Computed values

formula  case  method  remark  surface preparation energy (distortion to the adsorption geometry) [eV]  adsorbate distortion energy [eV]  interaction energy between the deformed adsorbate and the deformed surface [eV]  nonlocal correlation contribution to the adsorption energy (dispersion) [eV]  change in zero-point vibrational energy on adsorption [eV]  ω_max of the adsorbate (harmonic) [cm⁻¹]
SiH₂I₂ adsorbed on a β-Si₃N₄(0001) surface terminated with 6.0 OH nm⁻² and 6.0 NH nm⁻²  coverage 0.67 per nm², intact  r2SCAN+rVV10  the surface is metastable, as it has a lower form  0.01  0.00  -0.52  -0.35  0.02  2256